DFT results

FeNi₁₅Cu₄ [P4/n] | r2SCAN meta-GGA | shear modulus 92 GPa | E-modulus 240 GPa